DFT results

compound & system & theory & remark & result \\
\hline
the reaction Ti(cyclo[CCHCHCHCH])(CH3)2(Cp)* → Ti(CH3)2(Cp)* + cyclo[CCHCHCHCH]* on Si-terminated TiSi(210) (axes b < c < a) & - & harmonic transition-state theory on r2SCAN+rVV10//rev-vdW-DF2 & the same calculation in rev-vdW-DF2 missed its lab check on barriers & log10 of the backward rate constant in site⁻¹ s⁻¹ at 300 °C and unit coverages -2.0 \\
a-MgAl2O4 & reaction Mg-O + HF → Mg-F + H-O of one molecule with one Mg-O bond, at one 2.01 Å bond picked for a low transition state, with the attacked Mg bonded to 5 O, and the leaving O to 2 Al and 1 Mg at angles of 98° and 151° to the bond, before the molecule comes & r2SCAN+rVV10 & a learned potential made the glass & q_Bader(attacked Mg) 1.69 e; q_Bader(leaving O) -1.66 e \\
α-cristobalite SiO2(101) surface with 4.9 single silanol groups per nm² & band of the Si-O stretch of OH bonded to Si (mixed with the motion of the slab's own bonds; bend of OH bonded to Si; the higher in wavenumber of 2 such; one mode per cell) at the reacting site after the step O-HfI3* + H → O-HfI2* + HI (earlier: HfI4 binds at O-H and loses I as HI), 1.6 nm² cell & DFT (PBEsol) & the product may have lower forms & mean bond distance of the stretching bonds 1.629 Å \\
the gas-phase abstraction SiHCl3 + GeH3 → SiHCl2 + GeH3Cl & - & PBE0-D3(BJ)//ωB97X-D3(BJ) & - & ΔrH(298 K) 47.0 kJ mol⁻¹ \\